DFT results

Neutral antisite Ga on the Sc sublattice (Ga_Sc) (next to 4 Ga, 1 Pd and 3 Rh) in Sc4RhPdGa2 (space group R-3m) (32-atom cell) was studied in HISS, where its DOS near EF (about ±0.4 eV) equals 0.435 states/eV per atom.

Within PBEsol+SOC, a (1 1 0) slab of Sc2HfGa (space group P4/mmm) (9.0 Å film) is found to have a DOS near EF (about ±0.2 eV) of 1.240 states/eV per atom.

Within DFT-HSE06, a (1 0 0) slab of Mn5Ge (space group Cmmm) (3.7 Å film) (remark: doubtful) is found to have a work function φ of 4.02 eV.

Within r2SCAN+D3(BJ)-ATM, P incorporated on the C sublattice (P_C) (next to 4 Hf and 2 Zr) in HfZr2C3 (space group I4/mmm) (1 in 15) is found to have a DOS near EF (about ±0.4 eV) of 0.145 states/eV per atom.

A (0 0 1) slab of YIr4Ga6 (space group I-42m) (13.8 Å film) was studied in DFT-PBEsol, where its DOS near EF (about ±0.2 eV) equals 0.564 states/eV per atom.

Cu substituting for Ru in Nb4VRu (space group P4/mmm) (1 in 4) was studied in r2SCAN+SOC, where its DOS near EF (about ±0.4 eV) equals 0.992 states/eV per atom.

Mg4HfAg5 (space group P4/mmm) was studied in DFT-HSE06 (remark: doubtful: it includes the strain energy of another functional's geometry), where its enthalpy of formation equals -0.15 eV/atom.

Within DFT-HSE06, the (110) surface of ZrIrCoZn (space group F-43m) (10.8 Å film) is found to have a work function φ of 4.25 eV.

W2MoVO8 (space group Cmm2) was studied in DFT-PBEsol, where its DOS near EF (about ±0.4 eV) equals 0.403 states/eV per atom.

Gd incorporated on the Zr sublattice (Gd_Zr) in AlB2-type zirconium boride (1 in 8) was studied in DFT-HSE06, where its DOS near EF (about ±0.4 eV) equals 0.092 states/eV per atom, its spin polarization near the Fermi level equals -4.93 %, its net spin magnetization integrated over the cell equals 7.122 Bohr magnetons and its max. atomic spin moment ms equals 6.959 Bohr magnetons.

Within HISS, a sheet of ZrS2Br2 (space group P-1) (2 layers) is found to have an E_vac − E_VBM of 7.10 eV.

A (1 0 1) slab of MoIr (space group P4/mmm) (8.9 Å film) was studied in DFT-PBEsol, where its work function φ equals 5.08 eV.

A (0 1 0) slab of Hf2TiMoN2 (space group Amm2) (14.9 Å film) was studied in DFT (LDA), where its DOS near EF (about ±0.2 eV) equals 0.676 states/eV per atom.

Within rev-vdW-DF2, Ga incorporated on the Al sublattice (Ga_Al) in D019 yttrium trialuminide (space group P6_3/mmc) (1 in 18) (remark: doubtful: it includes the strain energy of another functional's geometry) is found to have a substitution energy E_sub of -0.10 eV.

Within DFT-PBEsol, a (100) film of Y2Au2Pb (about 8 Å thick, with Ag for the outermost Au) is found to have a work function φ of 3.50 eV.

A sheet of HfBiTe (space group R-3m) (2 layers) was studied in r2SCAN+D3(BJ), where its cleavage energy equals 0.41 J/m^2.

Within r2SCAN+D3(BJ), a sheet of ordered W0.4Mo0.6S1.8Se0.2 (space group Cm) (1 layer) (remark: doubtful) is found to have an E_vac − E_VBM of 5.90 eV.

Neutral antisite Pd on the Ni sublattice (Pd_Ni) in MgScPdNi (space group F-43m) (32-atom cell, from the pure elements) was studied in DFT-r2SCAN, where its E_form equals -1.12 eV.

VMo2TaS8 (space group Pmm2) was studied in DFT (LDA), where its DOS near EF (about ±0.4 eV) equals 0.536 states/eV per atom.

A (1 1 0) slab of RhPd5 (space group P4/mmm) (7.7 Å film) was studied in r2SCAN+SOC (remark: doubtful: it includes the strain energy of another functional's geometry), where its surface formation energy equals 1.88 J/m^2.

Within DFT-HSE06, a (0 1 0) slab of Sr2Ni2As2N (space group C2/m) (5.9 Å film) is found to have a calculated electronic band gap of 0.00 eV.

Zinc substituting for boron in rhombohedral BaSb2B2O7 (space group R32) (1 in 6) was studied in r2SCAN+D3(BJ)-ATM, where its substitution energy E_sub equals 4.46 eV.

Within rVV10, PtTeSe4 (space group P-1) (remark: without LO-TO splitting) is found to have an ω_max(Γ) of 201 cm⁻¹.

A neutral Cd vacancy (site 2 of 3) in Cd5Zn3S7Te (space group Cm) (32-atom cell, from the pure elements) was studied in DFT-HSE06 (remark: doubtful: it includes the strain energy of another functional's geometry), where its E_form equals 3.94 eV.

Within PBEsol+SOC, Nb incorporated on the Si sublattice (Nb_Si) (site 2 of 4) in silicon(IV) oxide (space group P1) (25% Nb) is found to have a net spin magnetization integrated over the cell of 0.999 Bohr magnetons and a largest orbital moment magnitude on any atom of 0.048 Bohr magnetons.

Mn incorporated on the vanadium sublattice (Mn_V) in Zr2VCN2 (space group P3m1) (1 in 4) was studied in DFT-PBEsol, where its substitution energy E_sub equals 1.63 eV.

Within DFT-r2SCAN, Sr4Ti2MoRuO12 (space group I4/mmm) is found to have a formation energy referenced to the P4/mmm phases of Sr2TiRuO6 and Sr2TiMoO6 of -52.08 meV per atom.

A neutral vacant Zn site (Va_Zn) (next to 4 Se) in ordered Mg0.5Zn0.5Se0.75Te0.25 (space group Cm) (32-atom cell) was studied in DFT-r2SCAN, where its mean outward NN displacement Δr around the defect equals 0.022 Å and its maximum displacement of a host atom from its unrelaxed position equals 0.180 Å.

Neutral antisite Al on the Ga sublattice (Al_Ga) (next to 4 N) in Ga2Al6N7P (space group P3m1) (48-atom cell) was studied in SG4, where its DOS near EF (about ±0.4 eV) equals 0.068 states/eV per atom.

MnPdAu4Ni6 (space group Pmm2) was studied in DFT-PBEsol, where its mean interatomic distance between gold and its 12 nearest neighbouring atoms equals 2.702 Å.

P substituting for S (site 3 of 3) in Y3NiAlS7 (space group P63) (1 in 14) was studied in DFT-PBEsol (remark: doubtful: two programs disagree under PBEsol), where its substitution energy E_sub equals 1.52 eV.

Within SCAN+rVV10, LiAl5S4Se4 (space group P-42m) is found to have a harmonic average of the effective mass of holes over crystal directions of 1.320 mₑ.